DFT results

According to PBEsol, intermetallic MgHfAuZn (#216) has a DOS near E_F (about ±0.2 eV) of 0.364 states/eV per atom, a Fermi velocity averaged over the Fermi surface of 6.729 10⁵ m/s, a Voigt–Reuss–Hill shear modulus of 46.81 GPa, a polycrystalline Young's modulus (Hill) of 124.0 GPa, an elastic tensor component C11 of 150.0 GPa and an elastic tensor component C12 of 101.0 GPa.

At the r²SCAN+D3(BJ)-ATM level, the strontium magnesium copper silicide SrMgCuSi2 (#119) shows a volume per atom of 19.3 Å^3/atom.

At the HSE06 level, GaB2Sb3 (#156) (remark: doubtful) shows a computed minimum vertical band gap of 0.460 eV.

At the r²SCAN level, Mg4ZnS2Se3 (#44) (remark: without LO-TO splitting) shows a maximum zone-center phonon frequency (no LO-TO splitting) of 369 cm^-1.

At the HSE06 level, the magnesium copper phosphide MgCu4P2 (#136) (-2.4% biaxial strain in the (001) plane) shows a DOS near E_F (about ±0.4 eV) of 0.081 states/eV per atom, a strain energy per atom of 8.947 meV per atom and an average in-plane stress (σ_xx + σ_yy)/2 (tensile > 0) of -4.507 GPa.

At the HSE06 level, Ca3HgZn2Te6 (P3m1) shows a D_calc of 4.512 g cm⁻³, a mean NN distance of 2.824 angstrom, a cell length a of 4.653 angstrom, a unit-cell edge length c of 23.89 angstrom and an average Ca-site bond length (4 nearest neighbors) of 3.015 angstrom.

According to r²SCAN+rVV10, the niobium tungsten sulfide NbWS4 (#10) has an E_f of -0.96 eV/atom.

At the LDA level, spinel MgTi2O4 shows a volume per atom of 10.5 Å^3/atom.

At the Hartree-Fock level, HgSb2Se2Cl2 (#12) shows a computed band-gap energy of 5.33 eV.

According to HSE06, SrPb2Bi (P4/mmm) (+0.8% biaxial strain in the (110) plane) (remark: without LO-TO splitting) has a maximum zone-center phonon frequency (no LO-TO splitting) of 126 cm^-1.

According to r²SCAN+SOC, intermetallic V3Zn6Al2Ga (#12) (-0.75% biaxial strain in the (001) plane) has a computed band-gap energy of 0.00 eV.

According to QSGW, the lithium calcium arsenide LiCaAs (#194) has a computed minimum vertical band gap of 2.801 eV.

At the LDA (VWN) level, intermetallic InGa2 (#227) shows a DOS near E_F (about ±0.2 eV) of 0.438 states/eV per atom.

According to vdW-DF3-opt1, intermetallic Hf2MoPd (#123) has an E_f of -0.48 eV/atom.

According to PBEsol, Cu2NiSiO4 (#10) (remark: doubtful) has an orientationally averaged effective hole mass (harmonic average) of 1.764 mₑ.

At the r²SCAN level, Cu2RhAl3 (Cmmm) shows a volume per atom of 13.0 Å^3/atom.

According to r²SCAN, In2Al2PSb2As (#25) has an orientationally averaged effective hole mass (harmonic average) of 0.148 mₑ, a max. Γ phonon freq. (computed cell) of 367.5 cm^-1 and a ΔE_mix vs. Pmm2 In2Al2PAs3 and Pmm2 In2Al2PSb3 of 26.36 meV per atom.

According to PBEsol, intermetallic ZrZnCu4 (#216) has a lowest ω_opt(Γ) (< 0 if imaginary) of 99.40 cm^-1.

At the MACE-MPA-0 (machine-learned potential) level, the manganese nickel copper nitride MnNi2CuN (#123) (remark: not the ground state) shows a lowest ω_opt(Γ) (< 0 if imaginary) of 97.01 cm^-1.

At the MACE-MPA-0+D3(BJ) (machine-learned potential) level, Bi4TeSO12 (#21) (remark: doubtful: the cell is unstable against strain in DFT) shows a bulk modulus B_0 of 130 GPa.

According to r²SCAN-L, SnSi2Ge3 (I-4m2) has a volume per atom of 23.8 Å^3/atom.

At the BEEF-vdW level, Ga3Al4P6As (R3m) (remark: doubtful: it includes the strain energy of another functional's geometry) shows an E_f of -0.53 eV/atom.

At the r²SCAN+SOC level, the barium calcium tin telluride BaCaSn2Te4 (#10) shows an E_f of -1.05 eV/atom.

At the mBEEF level, the molybdenum tantalum niobium carbide MoTaNb2C2 (#156) (remark: doubtful: it includes the strain energy of another functional's geometry) shows an E_f of -0.44 eV/atom.

According to PBEsol, the iron aluminum germanide FeAlGe (#129) has an elastic tensor component C33 of 291.3 GPa, an elastic tensor component C44 of 61.28 GPa, a Hill-averaged Poisson ratio of 0.269, a longitudinal wave velocity of the polycrystalline aggregate of 6.333 km/s, a transverse sound velocity v_t of the polycrystalline aggregate of 3.562 km/s and a Debye temperature (elastic) of 489.9 K.

According to HSE06, Cd2HgS2Te (#44) (+3% biaxial strain in the (010) plane) has a cell length a of 4.464 angstrom, a lattice constant b of 12.65 angstrom, a unit-cell edge length c of 6.274 angstrom, a D_calc of 5.787 g cm⁻³, a mean NN distance of 2.623 angstrom and a minimum first-shell distance around Hg of 2.599 angstrom.

According to LDA, lead metasilicate (PbSiO3) (#221) (remark: without LO-TO splitting) has a maximum zone-center phonon frequency (no LO-TO splitting) of 575 cm^-1.

According to PBEsol, intermetallic Y2IrNi3 (#166) (on the lattice of Sc2IrNi3) has a DOS near E_F (about ±0.2 eV) of 0.827 states/eV per atom, a bulk resistivity × MFP, directional mean of 9.559 10⁻¹⁶ Ω m², a ρ_0λ within the basal plane of 9.564 10⁻¹⁶ Ω m² and a ρ_0λ along c of 9.550 10⁻¹⁶ Ω m².

According to HSE06, Ga6AlAsSb6 (#44) (-1% uniaxial strain along [100]) (remark: without LO-TO splitting) has a maximum zone-center phonon frequency (no LO-TO splitting) of 333 cm^-1.

At the r²SCAN level, the sodium lithium gallium sulfide NaLiGa2S4 (#82) shows an ε(0) of 7.5.

At the WC level, Hf3Au2 (I4/mmm) shows a DOS near E_F (about ±0.2 eV) of 1.003 states/eV per atom.

According to PBEsol, HgMg3Te4 (Amm2) (+2% uniaxial strain along [001]) has a computed minimum vertical band gap of 0.881 eV.